Pb2BiNbO6 in P4/mmm (lattice fixed to that of Ba2BiNbO6) was studied in PBE, where its mean distance to the nearest neighbour equals 2.270 Å and its mean distance from the Pb site to its 12 nearest neighbours equals 3.060 Å.
Within r2SCAN, In5Al2P5Sb2 in R3m (lattice fixed to that of In5Al2As5Sb2) is found to have a mean distance to the nearest neighbour of 2.571 Å and a mean distance from the P site to its 4 nearest neighbours of 2.606 Å.